First-principles data

GeIn4S3 in #139 | PET-MAD-S 1.6 (machine-learned potential) | average volume per atom: 22 Å³/atom